Simulation summary

Within GW (G₀W₀@HSE06), Sn substituting for Ga in GaPSe4 (P-42c) (1 in 4) (remark: doubtful) is found to have a theoretical widest gap in the density of states around EF of 1.045 eV.
Silicon substituting for titanium (Si_{Ti}) in Ti3InN (Pm-3m, No. 221) (substituted fraction x = 1/24) was studied in optPBE-vdW (remark: doubtful: the moment doesn't fit the electron count, so bands are partly filled on this k-mesh), where its theoretical energy separation between the highest filled and lowest empty states equals 0.000 eV.
Within r2SCAN, Sc6Zr2O (C2/m, No. 12) is found to have an a of 11.74 Å, a cell parameter along the b axis of 3.219 Å, a cell parameter along the c axis of 10.15 Å, a crystal density of 4.053 g cm⁻³, an average distance from each atom to its closest neighbor of 2.575 Å and a conventional unit cell angle β of 90.40 °.
Within HSE06, a neutral Mg vacancy (12-fold site) in Mg6ZnIn2 (P-62m) (27-atom cell, from the pure elements) (remark: doubtful: it includes the strain energy of another functional's geometry) is found to have a formation enthalpy of 0.89 eV.
The (100) facet of Mn2Fe5 (P-1, No. 2) (8.7 Å slab) was studied in HSE06, where its work function equals 4.02 eV.
Within HSE06, the (001) facet of Pd5Au2Zn2 (C2/m, No. 12) (11.3 Å slab) (remark: doubtful: it includes the strain energy of another functional's geometry) is found to have a specific surface energy of 1.26 J m-2.
La2Cu5PdAl (Cm, No. 8) was studied in PBEsol, where its density of states within about 0.4 eV of the Fermi energy equals 0.570 states/eV per atom.
Within HSE06, a neutral vacant sulfur site (Va_{S}) in RbAuCdS2 (Pcca, No. 54) (relative to the pure elements, supercell of 40 atoms) is found to have a formation enthalpy of 2.18 eV.
The (0001) facet of Y4Ru2Ag (R-3m, No. 166) (7.7 Å slab) was studied in r2SCAN+SOC (remark: doubtful: it includes the strain energy of another functional's geometry), where its specific surface energy equals 1.03 J m-2.
SnPb5S3Te3 (Cm) was studied in HSE06, where its theoretical energy gap equals 0.92 eV.
Sn5CdTe6 (C2/m, No. 12) was studied in PBEsol, where its formation enthalpy equals -0.28 eV per atom.
Within WC, a neutral vacant germanium site (Va_{Ge}) (next to 3 Au and 1 Ge) in Ba4Au5Ge3 (Cm, No. 8) (relative to the pure elements, supercell of 36 atoms) (remark: doubtful: it includes the strain energy of another functional's geometry) is found to have a formation enthalpy of 1.64 eV.
Within r2SCAN+SOC, Ca2Pd4InSb3 (P-4m2, No. 115) is found to have a density of states within about 0.4 eV of the Fermi energy of 0.466 states/eV per atom.
Hydrogen substituting for fluorine (H_{F}) in cubic ScF3 (substituted fraction x = 1/24) was studied in HSE06, where its a equals 4.029 Å, its average distance from the impurity site to the 2 nearest atoms equals 1.987 Å and its relative change in volume per atom equals -0.347 %.
SrAu5Zn (I-4m2) was studied in r2SCAN, where its density of states within about 0.2 eV of the Fermi energy equals 0.353 states/eV per atom.
Within HISS, the (110) surface of AuO (P21/c) (7.8 Å film) is found to have a VBM depth below vacuum of 7.44 eV.